Simulation summary

HSE06 ΔSCF on r²SCAN+rVV10 geometries run on (101)-oriented α-cristobalite SiO2 with a single-silanol surface concentration of 4.9 × 10¹⁴ cm⁻², O atom (in C2H7HfO3Zn; bonded to Zn and Hf; accepting an H bond from O) of the adsorbed product of the step Hf-O-H* + ZnEt2 → Hf-O-ZnEt* + C2H6 (earlier: HfCl4 binds at O-H and loses Cl as HCl, then H2O replaces the grafted group's Cl with OH, releasing HCl (three times)), surface concentration Γ = 0.61 nm⁻² (remark: its lab check passed, but had no case like this; the product may have lower forms) finished: core-level O 1s binding energy (from the vacuum level of the adsorbate-free surface, calibrated to one measured line) = 535.91 eV, core-level O 1s binding-energy shift (relative to the substrate's own line) = -2.04 eV
HSE06 ΔSCF on r²SCAN+rVV10 geometries run on hydroxylated wurtzite ZnO(0001), with 5.6 bridging OH per nm², O atom (in C2H5O3Zn; bonded to O and C) of the adsorbed product of the step O-ZnEt* + O3 → O-Zn(CH2CH2-OOOH)* (earlier: ZnEt2 binds at O-H and loses Et as C2H6), coverage 0.92 per nm² (remark: its lab check passed, but had no case like this; the slab has an unscreened polarization field; the slab's own field lowers the top's lines by roughly 0.2 eV against the substrate's; the product may have lower forms; less sure, as electrons probably drifted into a level that the hole pulls down) finished: core-level O 1s binding energy (from the vacuum level of the adsorbate-free surface, calibrated to one measured line) = 537.23 eV, core-level O 1s binding-energy shift (relative to the substrate's own line) = 4.12 eV
r²SCAN ΔSCF on r²SCAN+rVV10 geometries run on bare monoclinic HfO2(001), O atom (bonded to Mo) of intact adsorbed MoO2Cl2, coverage 0.95 per nm² (remark: its lab check passed, but had no case like this; the surface is metastable, as it has a lower form; partly dissociated, with a bond stretched by over 18%; at best metastable, as a reacted form is lower; a bond of the surface opens) finished: core-level O 1s binding energy (from the vacuum level of the adsorbate-free surface, calibrated to one measured line) = 536.37 eV, core-level O 1s binding-energy shift (relative to the substrate's own line) = 0.32 eV, initial-state part of the O 1s shift (relative to the substrate's own line) = 0.77 eV, final-state (screening) part of the O 1s shift (relative to the substrate's own line) = -0.45 eV
PBEsol ΔSCF on r²SCAN+rVV10 geometries run on bare Mo(110), O atom (bonded to 3 Mo of the surface) of the adsorbed product of the step OH* → O* + H* (earlier: OH is adsorbed alone), coverage 0.89 per nm² (remark: the product may have lower forms) finished: core-level O 1s binding energy (from the Fermi level, calibrated to one measured line) = 530.54 eV
HSE06 ΔSCF on r²SCAN+rVV10 geometries run on amorphous Al2O3 with 7.2 OH per nm², surface O atom (bonded to H and 2 Al; donating an H bond to O; 2.6 Å below the adsorbate-free surface's top heavy atom) beside intact adsorbed HfI4, coverage 0.90 per nm² (remark: its lab check passed, but had no case like this; one small patch, and a learned potential made the glass; the surface is metastable, as it has a lower form; a bond of the surface opens) finished: core-level O 1s binding energy (from the vacuum level of the adsorbate-free surface, calibrated to one measured line) = 537.68 eV, core-level O 1s binding-energy shift (relative to the substrate's own line) = 1.69 eV
HSE06 ΔSCF on r²SCAN+rVV10 geometries run on Si(100)-(2×1), with one OH and one H on each dimer, and every OH on the same side of the row, surface O atom (bonded to H and Si, and to Al of the adsorbate; donating an H bond to O; level with the adsorbate-free surface's top heavy atom) beside intact adsorbed AlMe3, coverage 0.85 per nm² (remark: its lab check passed, but had no case like this; at best metastable, as a reacted form is lower) finished: core-level O 1s binding energy (from the vacuum level of the adsorbate-free surface, calibrated to one measured line) = 537.32 eV
PBEsol ΔSCF on r²SCAN+rVV10 geometries run on bare m-ZrO2(-111) surface, O atom (bonded to H and C, and to Zr of the surface; donating an H bond to O) of intact adsorbed iPrOH, surface concentration Γ = 0.75 nm⁻² (remark: its lab check passed, but had no case like this) finished: core-level O 1s binding energy (from the vacuum level of the adsorbate-free surface, calibrated to one measured line) = 537.61 eV, core-level O 1s binding-energy shift (relative to the substrate's own line) = 2.27 eV
r²SCAN ΔSCF on r²SCAN+rVV10 geometries run on amorphous InGaZnO4 surface with OH at an areal density of 6.9 nm⁻², surface O atom (bonded to H and Zn, and to Si of the adsorbate; donating an H bond to O; 0.1 Å above the adsorbate-free surface's top heavy atom) beside reacted SiH2I2 (split into SiH2 (on O), I (on Zn) and I (on In)), surface concentration Γ = 0.86 nm⁻² (remark: its lab check passed, but had no case like this; one small patch, and a learned potential made the glass; the surface is metastable, as it has a lower form; other products may be lower) finished: core-level O 1s binding energy (from the vacuum level of the adsorbate-free surface, calibrated to one measured line) = 536.79 eV, core-level O 1s binding-energy shift (relative to the substrate's own line) = 2.25 eV, initial-state part of the O 1s shift (relative to the substrate's own line) = 0.84 eV, final-state (screening) part of the O 1s shift (relative to the substrate's own line) = 1.41 eV
HSE06 ΔSCF on r²SCAN+rVV10 geometries run on hydroxylated MgO(111), with 13.1 bridging OH per nm², surface O atom (bonded to H and 3 Mg, and to Mg of the adsorbate; 0.1 Å above the adsorbate-free surface's top heavy atom; one of 2 alike) beside the adsorbed product of the step O-H* + MgCp2 → O-Mg(C5H5)* + CpH, coverage 1.09 per nm² (remark: its lab check passed, but had no case like this; the product may have lower forms) finished: core-level O 1s binding energy (from the vacuum level of the adsorbate-free surface, calibrated to one measured line) = 534.53 eV, core-level O 1s binding-energy shift (relative to the substrate's own line) = 2.44 eV
PBEsol ΔSCF on r²SCAN+rVV10 geometries run on hydroxylated β-Ga2O3(010) at a terminal OH coverage of 5.8 nm⁻² and a bridging OH coverage of 5.8 nm⁻², O atom (in GaHO; bonded to H and Ga) of the adsorbed product of the step (O)2GaEt* + H2O → (O)2Ga(OH)* + C2H6 (earlier: GaEt3 binds at O-H and loses Et as C2H6, then the grafted group loses Et as C2H6 to another O-H), surface concentration Γ = 0.73 nm⁻² (remark: its lab check passed, but had no case like this; the product may have lower forms) finished: core-level O 1s binding energy (from the vacuum level of the adsorbate-free surface, calibrated to one measured line) = 536.14 eV, core-level O 1s binding-energy shift (relative to the substrate's own line) = 0.37 eV
PBEsol ΔSCF on HSE06 geometries run on non-crystalline HfO2 layer over a non-crystalline In2O3 underlayer, mean line of the regular O atoms inside the amorphous HfO2 in a stack (remark: one small model of the interface; includes this model's interface dipole) finished: core-level O 1s binding energy (from the valence band maximum of amorphous In2O3, calibrated to one measured line) = 528.74 eV
PBEsol ΔSCF on r²SCAN geometries run on TiN(001)/m-ZrO2(010)/TiN(001) (+5.5 O/nm²), O atom (bonded to 4 Zr at 2.20 to 2.23 Å; 4.4 Å into the monoclinic ZrO2(010) from the electrode's outer plane) in a stack (remark: atoms' shifts narrowly missed their lab check; one small model of the interface; the oxide's binding energies are probably too high) finished: core-level O 1s binding energy (from the Fermi level, calibrated to one measured line) = 530.67 eV